DFT results

Sc2MnTeO8 (space group Cmmm, #65), FM spin arrangement
functional: GGA-PBEsol
remark: doubtful: two programs disagree under PBEsol
reflectance at 589 nm: 23.34 %
extinction coefficient at 193 nm: 1.400

Hf3Nb3Ge2Si (space group P-62m, #189)
functional: mBEEF
reflectance at 589 nm: 60.02 %
refractive index at 589 nm: 4.001
extinction coefficient at 589 nm: 3.876
refractive index at 193 nm: 1.723
extinction coefficient at 193 nm: 2.016

HfAg5 intermetallic (space group P4/mmm, #123)
functional: r²SCAN
reflectance at 589 nm: 76.55 %
refractive index at 589 nm: 1.215
extinction coefficient at 193 nm: 1.568

L12 Pd3Sn, (111) in-plane biaxial strain of +3%
functional: AK13
reflectance at 589 nm: 67.76 %
refractive index at 589 nm: 2.622
extinction coefficient at 589 nm: 4.406
refractive index at 193 nm: 1.232
extinction coefficient at 193 nm: 1.651